TiTaNb2N4 (#156), neutral missing Ta atom, 32-atom cell, from the pure elements; rev-vdW-DF2 (remark: doubtful: it includes the strain energy of another functional's geometry); defect formation energy: 3.74 eV
ScInSi2O7 (C2), neutral Si vacancy, 33-atom cell, from the pure elements; PBE (remark: doubtful: it includes the strain energy of another functional's geometry); defect formation energy: 14.39 eV
WMoRu6 (P-6m2), neutral N interstitial, 24-atom cell, from the pure elements; PBEsol; defect formation energy: -0.18 eV
MgAl2S2Se2 (#109), neutral Se self-interstitial, 28-atom cell, from the pure elements; RPBE (remark: doubtful: it includes the strain energy of another functional's geometry); defect formation energy: 2.73 eV
Si7C (#215), neutral missing C atom, 32-atom cell, Si-rich; LDA (remark: doubtful: it includes the strain energy of another functional's geometry); defect formation energy: 3.04 eV
Hf3ZrO8 (#38), neutral missing O atom (site 3 of 6), 24-atom cell, from the pure elements; PBEsol; defect formation energy: 6.19 eV
HfZr2TiO8 (#82), neutral Ti-on-Zr antisite (8-fold site), 24-atom cell, from the pure elements; revTPSS (remark: doubtful: it includes the strain energy of another functional's geometry); defect formation energy: 2.19 eV
HfTi4N5 (C2/m), neutral Ti vacancy (site 2 of 2), 30-atom cell, from the pure elements; PET-OMat-S (machine-learned potential); defect formation energy: 3.00 eV